First-principles data

Within r2SCAN, La4Co2Pd (space group I-42d) is found to have a density of states at the Fermi energy of 0.30 per eV per atom.

SrLa2Se4 (space group Pnma, orthorhombic) was studied in r2SCAN+rVV10, where its mean atomic volume equals 30 A^3/atom.